Computed values

Compound	Space group	Case	Functional	Threshold energy for strong absorption (10 per micrometer) [eV]	Power reflection coefficient at 589 nm [%]	Optical constant n at 589 nm	589 nm extinction coefficient	Optical constant n at 193 nm	193 nm extinction coefficient
MgSnSSe	P63mc	on the lattice of CdSnSSe	DFT-HSE06	2.728	23.25	2.863	0.000	2.033	1.534
pyrite-type GeN2	Pa-3	-3% uniaxial strain along [111]	evGW@r²SCAN	5.545	16.87	2.394	0.000	2.912	0.405